Calculated properties

According to DFT-r2SCAN, Rh4Al [I4/m] has an avg. Bader charge (Rh) of -0.50 e and an avg. Bader charge (Al) of 1.99 e.

According to r2SCAN+U, NiHfTeO6 [P-31c] has an avg. Bader charge (Ni) of 1.44 e, an avg. Bader charge (Hf) of 2.72 e, an avg. Bader charge (Te) of 3.41 e and an avg. Bader charge (O) of -1.26 e.

According to DFT-r2SCAN, Y3AgIn5 [P-62m] has an avg. Bader charge (Y) of 1.56 e, an avg. Bader charge (Ag) of -0.93 e and an avg. Bader charge (In) of -0.75 e.

According to DFT-r2SCAN, RhPd2Ga8 [C2/m] has an avg. Bader charge (Rh) of -0.96 e, an avg. Bader charge (Pd) of -0.67 e and an avg. Bader charge (Ga) of 0.29 e.

According to DFT-r2SCAN, La3NiPt2Zn3 [P-62m] has an avg. Bader charge (La) of 1.46 e, an avg. Bader charge (Ni) of -0.78 e, an avg. Bader charge (Pt) of -1.55 e and an avg. Bader charge (Zn) of -0.17 e.

At the r2SCAN+U level, Ba2CaCu2MoO8 [P4/mmm] shows an avg. Bader charge (Ba) of 1.59 e, an avg. Bader charge (Ca) of 1.58 e, an avg. Bader charge (Cu) of 1.07 e, an avg. Bader charge (Mo) of 2.86 e and an avg. Bader charge (O) of -1.22 e.

At the DFT-r2SCAN level, Sc2Mn2Ge2C [C2/m] shows an avg. Bader charge (Sc) of 1.64 e, an avg. Bader charge (Mn) of 0.41 e, an avg. Bader charge (Ge) of -1.14 e and an avg. Bader charge (C) of -1.82 e.

At the DFT-r2SCAN level, WMo2Cr3 [Cmmm] shows an avg. Bader charge (W) of -0.36 e, an avg. Bader charge (Mo) of -0.13 e and an avg. Bader charge (Cr) of 0.20 e.

According to DFT-r2SCAN, ZrRh2IrB [P4/mmm] has an avg. Bader charge (Zr) of 1.90 e, an avg. Bader charge (Rh) of -0.52 e, an avg. Bader charge (Ir) of -0.90 e and an avg. Bader charge (B) of 0.04 e.

At the DFT-r2SCAN level, La5Sn11 [Immm] shows an avg. Bader charge (La) of 1.36 e and an avg. Bader charge (Sn) of -0.62 e.

According to DFT-r2SCAN, Ba2SrMg2In2 [R-3m] has an avg. Bader charge (Ba) of 0.94 e, an avg. Bader charge (Sr) of 1.26 e, an avg. Bader charge (Mg) of 0.99 e and an avg. Bader charge (In) of -2.57 e.

According to DFT-r2SCAN, Zr4W2Al3C3 [C2/c] has an avg. Bader charge (Zr) of 1.55 e, an avg. Bader charge (W) of 0.17 e, an avg. Bader charge (Al) of -0.29 e and an avg. Bader charge (C) of -1.90 e.

At the DFT-r2SCAN level, Nb2Si [I4/mcm] shows an avg. Bader charge (Nb) of 0.65 e and an avg. Bader charge (Si) of -1.30 e.

According to r2SCAN+rVV10, TlAuThTe3 [Cmcm] has an avg. Bader charge (Tl) of 0.53 e, an avg. Bader charge (Au) of -0.46 e, an avg. Bader charge (Th) of 2.02 e and an avg. Bader charge (Te) of -0.70 e.

At the r2SCAN+rVV10 level, NaCuI2Br6 [P-1] shows an avg. Bader charge (Na) of 0.87 e, an avg. Bader charge (Cu) of 0.81 e, an avg. Bader charge (I) of 0.25 e and an avg. Bader charge (Br) of -0.36 e.

At the DFT-r2SCAN level, CaZn(AsO4)F [C2/c] shows an avg. Bader charge (Ca) of 1.67 e, an avg. Bader charge (Zn) of 1.47 e, an avg. Bader charge (As) of 2.80 e, an avg. Bader charge (O) of -1.29 e and an avg. Bader charge (F) of -0.79 e.

At the DFT-r2SCAN level, Cs2Pd(NO3)4 [P21/c] shows an avg. Bader charge (Cs) of 0.94 e, an avg. Bader charge (Pd) of 1.02 e, an avg. Bader charge (N) of 0.89 e and an avg. Bader charge (O) of -0.54 e.

According to DFT-r2SCAN, SrIrPtAl5 [Imm2] has an avg. Bader charge (Sr) of 1.38 e, an avg. Bader charge (Ir) of -4.62 e, an avg. Bader charge (Pt) of -4.18 e and an avg. Bader charge (Al) of 1.48 e.

At the DFT-r2SCAN level, LaRe4GeSi [Amm2] shows an avg. Bader charge (La) of 1.56 e, an avg. Bader charge (Re) of -0.12 e, an avg. Bader charge (Ge) of -0.70 e and an avg. Bader charge (Si) of -0.39 e.

At the DFT-r2SCAN level, Ta4Rh3Pd9 [P-6m2] shows an avg. Bader charge (Ta) of 1.60 e, an avg. Bader charge (Rh) of -0.61 e and an avg. Bader charge (Pd) of -0.51 e.

At the DFT-r2SCAN level, Sc2Pt7Al12 [P-6] shows an avg. Bader charge (Sc) of 1.69 e, an avg. Bader charge (Pt) of -3.78 e and an avg. Bader charge (Al) of 1.92 e.

At the r2SCAN+rVV10 level, LaBiSe [I4/mmm] shows an avg. Bader charge (La) of 1.73 e, an avg. Bader charge (Bi) of -0.45 e and an avg. Bader charge (Se) of -1.28 e.

According to r2SCAN+rVV10, ordered K2AuI0.5Br0.5 [P2/m] has an avg. Bader charge (K) of 0.81 e, an avg. Bader charge (Au) of -0.80 e, an avg. Bader charge (I) of -0.80 e and an avg. Bader charge (Br) of -0.84 e.

According to r2SCAN+rVV10, FrAgCu2Se2 [C2/m] has an avg. Bader charge (Fr) of 0.82 e, an avg. Bader charge (Ag) of 0.15 e, an avg. Bader charge (Cu) of 0.25 e and an avg. Bader charge (Se) of -0.73 e.